Computed values

Task: estimate the r2SCAN+rVV10//rev-vdW-DF2 result for the reaction Ni(CH3C(O)CC(CH3)O)(acac)* → Ni(acac)* + CH3C(O)CC(CH3)O* on Al/Ni-terminated NiAl(110) (acac: acetylacetonate) (remark: the same calculation in rev-vdW-DF2 missed its lab check; no saddle was found on the path).
Answer: barrier along the proposed path, relative to the adsorbed reactant 0.23 eV

Q: What does ωB97M-V/SMD//B3LYP-D4 give for the third intermediate in the aqueous cleavage of the Si-N bond of Si(OH)3-NH2 (a cluster model of silicon nitride) by water (6 further explicit waters, in pure water, associative path; at this point: adduct)?
A: The Si–N(leaving group) Wiberg bond index is 0.41, the central Si atomic charge (IAO) is 1.86 e and the leaving N atom charge (IAO) is -0.76 e.

Task: estimate the PBE0-D3(BJ)/SMD//B3LYP-D4 result for the aqueous cleavage of the Si-O bond of Si(OH)3-OSi(OH)3 (a cluster model of SiO2) by water (2 further explicit waters, in pure water, associative path) (remark: this method missed its lab check).
Answer: Gibbs free energy barrier at 25 °C (largest rise from the reactants or any preceding minimum) 90.4 kJ mol⁻¹ and log₁₀(k$_{TST}$/s⁻¹) per bond (pure H₂O, 25 °C) -3.0

Task: estimate the HSE06 on r2SCAN geometries result for an O atom (bonded to 2 In and 2 Zn; 3.82 Å from the defect) at interstitial H (charge +1; as a hydroxyl; nearest metals Zn at 2.3 Å, Zn at 2.4 Å, In at 2.6 Å, In at 2.6 Å and In at 2.8 Å) in a-InGaZnO (In:Ga:Zn = 3:1:2) (remark: such values missed their lab check; a learned potential made the glass).
Answer: C_Q(¹⁷O) -1.22 MHz

Task: estimate the ωB97M-V//ωB97X-D3(BJ) result for the gas-phase dissociation MgCl(OtBu)⁺ → MgCl + OtBu⁺ (rearranged) (remark: not checked against measurements).
Answer: energy of dissociation at 0 K 0.99 eV

Task: estimate the PBEsol result for hexagonal wurtzite AlN having Ca on 18.8% of its cation sites and compensating vacancies on 6.25% of its N sites (zero external stress, random alloy modelled by one Al$_{39}$Ca$_9$N$_{45}$ SQS).
Answer: piezoelectrically stiffened longitudinal sound velocity along the c axis 8.24 km s⁻¹

Task: estimate the PBEsol ΔSCF on r2SCAN+rVV10 geometries result for a surface N atom (bonded to 2 H and Si, and to Hf of the adsorbate; donating an H bond to N; level with the adsorbate-free surface's top heavy atom; one of 3 alike) beside the adsorbed product of the step N-H* + HfBr4 → N-HfBr3* + HBr on β-Si3N4(0001) with 6.0 NH2 and 6.0 NH per nm² (coverage 0.67 per nm²) (remark: its lab check passed, but had no case like this; the product may have lower forms).
Answer: BE(N 1s) relative to E$_{vac}$ of the surface prior to adsorption (single-line experimental calibration) 402.19 eV and N 1s binding energy shift relative to the substrate peak 1.64 eV

Q: What does HSE06 give for wurtzite AlN with 8.33% Li and 8.33% P on the cation sublattice (zero external stress, random alloy modelled by one Al$_{40}$Li$_4$P$_4$N$_{48}$ SQS)?
A: The clamped static relative permittivity perpendicular to the c axis is 8.69 and the c-axis static dielectric constant, strain-clamped is 11.24.

Q: What does r2SCAN+rVV10 give for a substitutional Be impurity at the B site (BeB) in h-boron nitride?
A: The number of singly occupied orbitals in the 0 charge state is 1 and the number of singly occupied orbitals in the -1 charge state is 0.0.

Q: What does r2SCAN+rVV10 on rescaled rev-vdW-DF2 geometries give for Ru_Si in MoSi$_2$(112) (tetragonal phase, Si termination, depth 0.5 Å) (remark: the same calculation in rev-vdW-DF2 missed its lab check on pure metals; metastable, as a structure with a displaced host atom lies lower)?
A: The substitution energy E$_{sub}$ (Ru on the Si site, elemental solid reference states) is 1.00 eV and the segregation energy E$_{seg}$ with respect to the same type of site at a depth of 4.4 Å (negative if this site is favoured) is -1.72 eV.

Task: estimate the scalar-relativistic r2SCAN result for the Au–Au pair (neutral atoms, isolated) (lowest electronic state found, relative to the separated-atom limit) (remark: not checked against measurements).
Answer: interatomic potential at 1 Å 360.7 eV, interatomic potential at 1.1 Å 230.7 eV, interatomic potential at 1.2 Å 148.8 eV, interatomic potential at 1.3 Å 96.53 eV, interatomic potential at 1.4 Å 61.65 eV and interatomic potential at 1.5 Å 38.95 eV

Q: What does ωB97M-V/SMD//B3LYP-D4 give for the first intermediate in the aqueous cleavage of the Si-O bond of SiF3-OSiH3 (a cluster model of SiO2) by H2SO4 (3 further explicit waters, etchant at 1 mol/L, its parts already together, associative path; at this point: adduct)?
A: The Si–O(leaving group) Wiberg bond index is 0.67, the central Si atomic charge (IAO) is 2.01 e and the leaving O atom charge (IAO) is -1.01 e.

Task: estimate the r2SCAN with HSE06 band edges result for a substitutional Ru impurity at the Al site (RuAl) in YAG (yttrium aluminum garnet) (Ia$\bar{3}$d, #230) (site 16a, first coordination shell 6 × O, average site–O distance 1.92 Å) (remark: less sure for a partly filled d or f shell; the host's gap may be too narrow).
Answer: ε(+/2+) − E$_v$ 1.98 eV, E$_c$ − ε(+/2+) 4.28 eV, ε(0/+) − E$_v$ 3.19 eV, E$_c$ − ε(0/+) 3.06 eV, ε(−/0) − E$_v$ 4.43 eV and E$_c$ − ε(−/0) 1.83 eV

Q: What does HSE06 give for wurtzite ZnO with 8.33% Li and 8.33% In on the cation sublattice (single-domain, fully relaxed Zn$_{40}$Li$_4$In$_4$O$_{48}$ supercell, one special quasi-random structure) (remark: not checked against measurements)?
A: The elastic constant C$_{11}$ is 191 GPa, the elastic constant C$_{12}$ is 107 GPa, the elastic constant C$_{13}$ is 88 GPa, the elastic constant C$_{33}$ is 166 GPa and the elastic constant C$_{44}$ is 41 GPa.

Q: What does HSE06+rVV10 on r2SCAN+rVV10 geometries give for single Al atom on unsupported 1H-phase WS$_2$ monolayer with one W atom removed (remark: the same calculation in r2SCAN+rVV10 missed its lab check)?
A: The binding energy at the most stable site, relative to the free atom (positive = bound) is 8.09 eV and the energy of the lowest-energy site referenced to the adatom on the pristine sheet is -6.94 eV.

Task: estimate the ωB97X-D3(BJ) result for gaseous CrI⁻ (septet, anion of: chromium monoiodide) (remark: a ground state's spin is unsure).
Answer: Cr–I separation 2.739 Å

Q: What does RPBE-D3//r2SCAN+rVV10 give for pyridine adsorbed on GaN(0001), with NH2 on three in four of the top Ga atoms and NH3 on the rest (0.95 intact molecules per nm²) (remark: not checked against measurements; the slab has an unscreened polarization field)?
A: The adsorption energy, negative when adsorption is favourable is -0.47 eV.

Task: estimate the transition-state theory on r2SCAN+rVV10 result for the reaction O-[C3H9Si]* + Si2Cl6 → O-Si(SiCl3)Cl2* + [C3H9Si]Cl at a full inhibitor layer of (dimethylamino)trimethylsilane (bound by SiMe3(NMe2) + H* → SiC3H9* + C2H7N; 2.8 per nm²) on a-SiO$_2$ with a surface OH coverage of 4.1 per nm² (10 Pa gas pressure, 1.45 nm² cell) (remark: not checked against measurements; an unconfirmed saddle; one patch of a glass that a learned potential made; the slab has a lower form; with estimated vibrations).
Answer: log10(net TOF / s⁻¹) at 250 °C, without competing reactions -18.1, log10(net TOF / s⁻¹) at 400 °C, without competing reactions -14.4 and log10(net TOF / s⁻¹) at 550 °C, without competing reactions -12.1

Task: estimate the ωB97M-V//r2SCAN+rVV10 result for Hf(NMe2)4 adsorbed on Si0.5Ge0.5(100)-(2×1), with one Cl on each dimer atom (0.82 intact molecules per nm²) (remark: not checked against measurements; one random arrangement of the alloy; at best metastable, as a reacted form is lower in r2SCAN+rVV10).
Answer: adsorption energy, negative when adsorption is favourable -0.95 eV

Q: What does r2SCAN+rVV10 give for the reaction PH3(g) + H* → PH2* + H2(g) (exchange with a surface group; the two bonds swap partners) at a surface Si atom on hydrogen-covered silicon (001) 2×1 surface (periodic surface cell, 2.36 nm²) (remark: not checked against measurements)?
A: The ΔE$_{ads}$ before reaction (negative if bound) is -0.20 eV, the ΔE$_{rxn}$ from the separated reactants to the separated products is -0.27 eV, the ΔE$_{rxn}$ from the separated reactants to the adsorbed products, prior to desorption is -0.30 eV and the E$_{des}$ of the gaseous product is 0.03 eV.

Q: What does HSE06-D3(BJ)//r2SCAN+rVV10 give for the etch reaction GaF3(s) + CH4(g) → GaF2(CH3)(g) + HF(g) of GaF$_3$ bulk (R-3c) (remark: only r2SCAN+rVV10 has a lab check's verdict)?
A: The net reaction energy per atom removed is 2.98 eV.

Task: estimate the transition-state theory on rev-vdW-DF2//r2SCAN+rVV10 result for tricarbonyl(trimethylenemethane)ruthenium adsorbed on a full inhibitor layer of aniline (bound by aniline → C6H6N* + H*; 4.5 per nm²), less one molecule per cell, on bare C54-TiSi$_2$(001) slab (10 Pa gas pressure, 1.57 nm² cell) (remark: not checked against measurements; the slab has a lower form; with estimated vibrations).
Answer: log10 of the equilibrium fractional coverage of the molecular (non-dissociated) precursor state at 250 °C, ignoring its reactions -9.0

Task: estimate the B3LYP-D4/C-PCM with no outer waters result for [Cu(C$_2$F$_3$O$_2$)(H$_2$O)$_3$](aq) (distorted tetrahedral, singlet, ligand bound by 1 carboxyl O; ligand, in any protonation state: trifluoroacetate).
Answer: highest harmonic vibrational frequency 3836 cm^-1

Q: What does r2SCAN+rVV10//rev-vdW-DF2 give for Ru(cymene)(tmm) adsorbed on Ru(0001) (cymene: p-cymene, tmm: trimethylenemethane) (remark: the same calculation in rev-vdW-DF2 missed its lab check)?
A: The surface binding energy of the adsorbate, E$_b$ (negative if bound) is -2.28 eV and the energy of formation from Ru(s), CH$_4$(g) and H$_2$(g) is 13.79 eV.

Task: estimate the r2SCAN-D4//ωB97X-D3(BJ) result for e + LaCl$_3$(C$_2$H$_4$) → Cl + LaCl$_2$(C$_2$H$_4$)+ + 2e (dissociative ionization, gas phase) (remark: not checked against measurements).
Answer: 0 K thermochemical limit for the reaction 10.86 eV

Q: What does r2SCAN give for an O atom (bonded to 3 In and 1 Ga; 2.72 Å from the defect) at interstitial H (charge -1; as H on metal; nearest metals In at 1.7 Å, Ga at 2.3 Å, In at 3.0 Å, Ga at 3.2 Å and Ga at 3.2 Å) in amorphous In-Ga oxide (In:Ga = 3:1) (remark: such values missed their lab check; a learned potential made the glass; the structure isn't a minimum in HSE06; usually not the lowest form at this charge; includes a lasting rearrangement of the glass)?
A: The C_Q(¹⁷O) is -2.33 MHz and the η (EFG) is 0.81.

Task: estimate the r2SCAN with HSE06 band edges result for a substitutional Mn impurity at the Ga site (MnGa) in alpha-gallia (R$\bar{3}$c, #167) (remark: such peaks were too low in GaN; this method missed its lab check on levels).
Answer: emission peak energy for radiative hole capture in charge state 0 1.89 eV

Task: estimate the r2SCAN+rVV10 result for imidazole adsorbed on 4H-SiC(0001), with one OH on each top Si atom (coverage 1.02 per nm², intact) (remark: an idealized termination).
Answer: total Bader charge summed over the adsorbate atoms, net of nuclear charge 0.06 e and adsorption-induced vacuum level shift -0.73 eV

Task: estimate the detailed balance with unit sticking on r2SCAN+rVV10//rev-vdW-DF2 result for surface-bound SiF$_4$ on IrSi (011) in the b < a < c axis setting, Si-terminated (remark: the same calculation in rev-vdW-DF2 missed its lab check on binding energies).
Answer: log10 k$_{des}$(200 °C) in s⁻¹ 11.8, log10 k$_{des}$(300 °C) in s⁻¹ 12.2 and log10 k$_{des}$(400 °C) in s⁻¹ 12.5

Q: What does r2SCAN + T-matrix and Boltzmann transport give for a H interstitial defect (H$_{i}$) in diamond-cubic germanium (Fd$\bar{3}$m, #227) (charge state -1, free-carrier scattering neglected, defect concentration 1 × 10²⁰ cm⁻³, T = 300 K, RTA) (remark: this method missed its lab check on dopants that give free carriers)?
A: The cut-off frequency below which phonon modes account for 50% of the lattice heat conduction is 1.2 THz and the cutoff phonon mean free path for 50% accumulation of κ$_{lat}$ is 630 nm.

Q: What does HSE06 on HSE06+D3(BJ) geometries give for an N atom (bonded to 3 B at 1.44 Å; 1.8 Å into the h-BN from the interface) in a stack of h-BN on monolayer MoS2 (remark: one small model of the interface)?
A: The ground-state intrinsic atomic orbital (IAO) charge on the nitrogen atom is -0.46 e.

Q: What does transition-state theory on optB88-vdW//r2SCAN+rVV10 give for the reaction WCl5 → WCl4* + Cl* at a full inhibitor layer of butanethiol (bound by BuSH → C4H9* + S* + ½ H2; 2.7 per nm²) on bare W(110) (1.48 nm² cell, gas at 10 Pa) (remark: not checked against measurements; from a constrained structure, not a true saddle; the inhibitors move aside, over an unknown barrier; the rate leaves out the wait in a deeper state, so may be far too fast; the top may be a constrained point on the way into the layer; with estimated vibrations)?
A: The log10(k$_{rev}$/s⁻¹) at 400 °C is 2.9.